Formula	Case	Theory	Remark	max. Ne depth relative to the highest host atom (positive below, negative above) [angstrom]	Minimum projectile–F distance along the trajectory [angstrom]	Minimum projectile–Hf distance along the trajectory [angstrom]	Minimum projectile–O distance along the trajectory [angstrom]	Maximum O recoil energy in the slab [eV]	Maximum Hf recoil energy in the slab [eV]
fluorinated (1̄11) facet of m-HfO₂ carrying 18.3 F per nm²	one impact of a neutral 50 eV Ne atom, vertical incidence, aimed 0.1 Å from the highest Hf, line passing 0.54 Å from an F at z = +1.8 Å and 0.10 Å from an Hf at z = 0 (z up from the top), slab 0 K	r2SCAN molecular dynamics	one trajectory, not a mean	-1.35	1.14	2.02	1.58	4.15	0.90